Calculated properties

DFT-PBEsol run on V₂TiSiC₄ (#156), +2.25% [0001] uniaxial strain (remark: without LO-TO splitting) finished: highest-frequency Γ mode without LO–TO splitting = 728 cm-1
rVV10 run on Sc₂AsPSe₈ (#5) (remark: without LO-TO splitting) finished: highest-frequency Γ mode without LO–TO splitting = 374 cm-1
MACE-MPA-0 (machine-learned potential) run on quaternary Heusler MnCoNiSn (remark: without LO-TO splitting) finished: highest-frequency Γ mode without LO–TO splitting = 203 cm-1
DFT-PBEsol run on hexagonal Ti₃Sn (remark: without LO-TO splitting) finished: highest-frequency Γ mode without LO–TO splitting = 270 cm-1
SevenNet-l3i5+D3(BJ) (machine-learned potential) run on K2FeGeTe4 (I-42m), +1% uniaxial strain along [001] (remark: without LO-TO splitting) finished: highest-frequency Γ mode without LO–TO splitting = 201 cm-1
WC run on LiAg2Si (Fm-3m), on the lattice of LiCu2Si (remark: without LO-TO splitting) finished: highest-frequency Γ mode without LO–TO splitting = 528 cm-1
PET-OMat-S (machine-learned potential) run on TaNb2Mn3 (P4/mmm) (remark: without LO-TO splitting) finished: highest-frequency Γ mode without LO–TO splitting = 299 cm-1
GAM run on VRh₂Ni (#123), lattice fixed to that of TiRh₂Ni (remark: without LO-TO splitting) finished: highest-frequency Γ mode without LO–TO splitting = 244 cm-1
GFN1-xTB (tight binding) run on GaAlP2 (R-3m), +3% biaxial strain in the (0001) plane, other dimensions held (remark: without LO-TO splitting) finished: highest-frequency Γ mode without LO–TO splitting = 371 cm-1
DFT-HSE06 run on L10 TaIr (remark: without LO-TO splitting) finished: highest-frequency Γ mode without LO–TO splitting = 179 cm-1
DFT-r2SCAN run on SrFeCoSi2 (I-4m2) (remark: without LO-TO splitting) finished: highest-frequency Γ mode without LO–TO splitting = 425 cm-1
DFT-PBEsol run on Mo₈FeW (#2) (remark: not the ground state; without LO-TO splitting) finished: highest-frequency Γ mode without LO–TO splitting = 267 cm-1
DFT-HSE06 run on BaTi2N3 (Immm) (remark: without LO-TO splitting) finished: highest-frequency Γ mode without LO–TO splitting = 573 cm-1
DFT-PBEsol run on LaTiC (Pmmn) (remark: without LO-TO splitting) finished: highest-frequency Γ mode without LO–TO splitting = 576 cm-1
DFT-r2SCAN run on Ni₃SnN (#221) (remark: without LO-TO splitting) finished: highest-frequency Γ mode without LO–TO splitting = 509 cm-1
DFT-r2SCAN run on ordered BeHg₀.₅Zn₀.₅S₂ (#8) (remark: without LO-TO splitting) finished: highest-frequency Γ mode without LO–TO splitting = 579 cm-1
r2SCAN+D3(BJ) run on VHgBr4 (C2/m) (remark: not the ground state; without LO-TO splitting) finished: highest-frequency Γ mode without LO–TO splitting = 232 cm-1
DFT-PBEsol run on Au2CuSbSe4 (I-42m), at 2 GPa (remark: without LO-TO splitting) finished: highest-frequency Γ mode without LO–TO splitting = 214 cm-1
DFT-PBEsol run on Ir₂PtNi (#119), +0.75% isotropic strain within the (001) plane (remark: without LO-TO splitting) finished: highest-frequency Γ mode without LO–TO splitting = 224 cm-1
DFT-PBEsol run on TiNi₄Cu (#216), lattice fixed to that of ScNi₄Cu (remark: without LO-TO splitting) finished: highest-frequency Γ mode without LO–TO splitting = 413 cm-1
DFT-r2SCAN run on Zr₂CuGe (#123) (remark: without LO-TO splitting) finished: highest-frequency Γ mode without LO–TO splitting = 258 cm-1
DFT-HSE06 run on MgHgTe2 (I-42d), at 3 GPa (remark: without LO-TO splitting) finished: highest-frequency Γ mode without LO–TO splitting = 283 cm-1
PET-MAD-S 1.6 (machine-learned potential) run on CuLuSe2 (P3m1), on the lattice of CuGaSe2 (remark: without LO-TO splitting) finished: highest-frequency Γ mode without LO–TO splitting = 235 cm-1
DFT-r2SCAN run on SrAlB₂O₆ (#148), lattice fixed to that of SrInB₂O₆ (remark: without LO-TO splitting) finished: highest-frequency Γ mode without LO–TO splitting = 1218 cm-1